First-principles data

r2SCAN with HSE06 band edges predicts that an Al3Co/HfO2 stack (remark: a learned potential made the glass; doubtful) has a hole barrier height of 4.474 eV. r2SCAN with HSE06 band edges gives GaP (001) covered by Au3Zn (remark: this method failed its lab check) an electron barrier height of 1.42 eV and a hole barrier height of 0.82 eV. HSE predicts that C segregated at the SiO2/Si(110) interface on the Si site, abrupt interface model (1.59 × 10¹⁴ atoms per square centimeter) (remark: energies inside the oxide are probably several eV too high; an idealized interface; this method failed its lab check) has a total energy with the impurity replacing Si in the interior of Si minus that with it at the main interface site of 0.31 eV, an energy change on moving the impurity from the main interface site to a substitutional site in the second atomic layer of Si of 0.00 eV and an E(Si site, bulk SiO2) − E(main interface site) of 5.17 eV. r²SCAN predicts that In-doped ScSi(010)/Si(001) interface (In on Si site) (1.69 × 10¹⁴ atoms per square centimeter) (remark: a nearly equal site gives another shift; a lone dopant may differ; an idealized interface; this method failed its lab check) has an E(Sc site, bulk ScSi) − E(main interface site) of 0.80 eV and an E(Si site, bulk ScSi) − E(main interface site) of 0.83 eV. r2SCAN+rVV10 with HSE06 band edges gives the hexagonal VB2 (10-11)/orthorhombic AlInN2 (010) [wurtzite (10-10)] interface (remark: this method failed a lab check: a barrier's change between two metals on one substrate) an electron barrier height of 0.42 eV and a hole barrier height of 2.10 eV. r2SCAN+rVV10 gives Pm-3m HfRu(111) on P63/mmc Al5C3N(0001) a smallest cross-interface atomic separation of 2.14 Å and an interface dipole Δ of 1.14 eV. r2SCAN+rVV10 predicts that WO3 (010) covered by Au (001) has an equilibrium interfacial distance d_0 of 1.88 Å. r2SCAN+rVV10 predicts that a bilayer with In2Se3-tet on top of PtS2 has a binding energy per unit area of 13.05 meV Å⁻², an interlayer distance d of 3.432 Å and an interface dipole Δ of -0.078 eV. r2SCAN with HSE06 band edges gives crystalline NbC on amorphous HfSiO4 (remark: a learned potential made the glass; doubtful) a hole barrier height of 4.171 eV. r²SCAN gives Er3Si5 on Si(111), with segregated Pt an interface energy E_int of -0.39 J/m². r2SCAN+rVV10 gives In(101) on Hf-ended SrHfO3(010) (orthorhombic perovskite structure) (remark: this method failed a lab check: a work of adhesion's change between two substrates) a work of separation W_sep of 0.71 J/m², an interfacial work of adhesion (bounded above by 2γ of the metal) of 0.71 J/m² and a θ_c of 69 degrees. HSE06 with spin–orbit coupling gives the junction between ZnSe and Hg0.3125Mg0.6875S, coherently strained to (110)-oriented GaAs a conduction band offset of Hg0.3125Mg0.6875S with respect to ZnSe of -0.442 eV, a valence band offset of ZnSe with respect to Hg0.3125Mg0.6875S of 0.715 eV, a computed E_g(ZnSe) of 2.318 eV and a computed E_g(Hg0.3125Mg0.6875S) of 2.590 eV. r2SCAN+rVV10 with HSE06 band edges predicts that the anti-ThCr2Si2-type La2BiO2 (101)/monoclinic ZrO2 (110) interface (remark: this method failed a lab check: a barrier's change between two metals on one substrate) has an electron barrier height of 0.78 eV and a hole barrier height of 4.42 eV. r²SCAN predicts that InAlP2 (001) covered by MoB has an interface energy E_int of 1.66 J/m². r2SCAN+rVV10 with HSE06 band edges predicts that P63/mmc Sc2O2S(0001) on P42/mnm SnO2(110) has a valence band offset of Sc2O2S with respect to SnO2 of 2.70 eV and a conduction band offset of Sc2O2S with respect to SnO2 of 3.09 eV. r2SCAN+rVV10 gives Pm-3m NbRh3(110) on F-43m BeTe(110) (remark: this method failed a lab check: work of separation) a work of separation W_sep of 2.74 J/m². r2SCAN+rVV10 with HSE06 band edges gives C2/c GdNbO4(110) on P42/mnm SnO2(100) (remark: 4f levels left out) a valence band offset of GdNbO4 with respect to SnO2 of 1.10 eV and a conduction band offset of GdNbO4 with respect to SnO2 of 3.43 eV. HSE06 with spin–orbit coupling gives the junction between Hg0.375Mg0.625Se0.0625Te0.9375 and CdTe, coherently strained to (001)-oriented CdTe a conduction band offset of CdTe with respect to Hg0.375Mg0.625Se0.0625Te0.9375 of 0.032 eV, a valence band offset of Hg0.375Mg0.625Se0.0625Te0.9375 with respect to CdTe of -0.157 eV, a computed E_g(Hg0.375Mg0.625Se0.0625Te0.9375) of 1.391 eV and a computed E_g(CdTe) of 1.266 eV. r2SCAN+rVV10 predicts that trigonal HfTe2 (0001) on a cubic GeTe (110) substrate (remark: this method failed a lab check: work of separation) has a work of separation W_sep of 0.28 J/m². HSE gives a film of cubic InP (110) on tetragonal CuGaTe2 (110) (remark: this method missed its lab check) a conduction band offset of InP with respect to CuGaTe2 of -0.56 eV. r2SCAN with HSE06 band edges predicts that AlN (10-10) covered by La2Sn5 (remark: this method failed its lab check) has an electron barrier height of 2.45 eV and a hole barrier height of 3.16 eV. r2SCAN with HSE06 band edges gives AlGaAs2 (110) covered by TiRh3 (remark: this method failed its lab check) an electron barrier height of 0.89 eV and a hole barrier height of 0.85 eV. r2SCAN+rVV10 with HSE06 band edges predicts that the cubic RuAl (110)/tetragonal La2O2Te (103) interface (remark: this method failed a lab check: a barrier's change between two metals on one substrate) has an electron barrier height of 1.47 eV and a hole barrier height of 1.15 eV. a dielectric-dependent hybrid with spin–orbit coupling gives the junction between KNbO3 and Ba0.5Pb0.5SnO3, coherently strained to (001)-oriented LaScO3 (remark: this method failed a lab check: barrier for electrons) a conduction band offset of Ba0.5Pb0.5SnO3 with respect to KNbO3 of 0.147 eV.